Computed values

At the r2SCAN meta-GGA level, MgS2Te2Zn3 [#5] shows an average nearest-neighbor distance around Mg (CN = 4) of 2.610 Å and an average nearest-neighbor distance around Zn (CN = 4) of 2.503 Å.

According to r2SCAN meta-GGA, CdMg2S3 [#9] has an average nearest-neighbor distance around Mg (CN = 4) of 2.450 Å.

According to r2SCAN meta-GGA, Mg3S2Se2Te2Zn3 [#1] has an average nearest-neighbor distance around Mg (CN = 4) of 2.616 Å.

At the r2SCAN meta-GGA level, CsMgNaO2 [#15] shows an average nearest-neighbor distance around Mg (CN = 4) of 2.008 Å.

According to HSE06 hybrid DFT, MgO8Si2Zn3 [#8] has an average nearest-neighbor distance around Mg (CN = 4) of 2.044 Å and an average nearest-neighbor distance around Zn (CN = 4) of 2.065 Å.

At the r2SCAN meta-GGA level, Hg2MgSeTe3Zn [#8] shows an average nearest-neighbor distance around Mg (CN = 4) of 2.718 Å and an average nearest-neighbor distance around Hg (CN = 4) of 2.806 Å.

At the r2SCAN meta-GGA level, MgZnSi2As4 [Pc] shows an average nearest-neighbor distance around Mg (CN = 4) of 2.591 Å and an average nearest-neighbor distance around Zn (CN = 4) of 2.479 Å.